At the DFT (PBEsol) level, cubic ordered RbMg0.5Zn0.5H3 (Fm-3m, no. 225) (remark: doubtful: the gap is so narrow that the bands may be crossed or inverted) shows a calculated band gap of 0.14 eV.

At the DFT (r2SCAN) level, the (110) orthorhombic TlPbI3 surface (Cmcm, no. 63) (slab thickness = 8.7 Å) shows an electron affinity of 3.29 eV.

According to revPBE, orthorhombic CaCu2Pt3 (Cmmm, no. 65) has a volume of 17.6 Å³/atom.

At the SevenNet-l3i5+D3(BJ) (machine-learned potential) level, a neutral vacant hafnium site (site 1 of 2) in monoclinic ordered Hf0.5Zr0.25Ti0.25O2 (Pm, no. 6) (vs. pure elements, 24 atoms/cell) shows a defect formation energy of 16.27 eV.